First-principles data

Si in bcc Mo at the Σ = 3 symmetric tilt boundary, GB plane (112), rotation axis [11̄0], one solute atom per 0.73 nm² by DFT (PBEsol) (remark: the same calculation in r2SCAN missed its lab check) -> impurity segregation energy from substitutional solution in bulk molybdenum, energetically most favourable site (negative if bound) -0.15 eV
Cu segregant at the N-terminated Mo(110)/TiN(111) coincidence interface, one solute atom per 0.98 nm², matched at 14:13 surface cells, rotated by 0.8°, TiN strained by 0.2% and -2.7% by DFT (PBEsol) (remark: not checked against measurements; an idealized interface, with no sites tried inside the TiN) -> impurity segregation energy from substitutional solution in bulk molybdenum, energetically most favourable site (negative if bound) -0.31 eV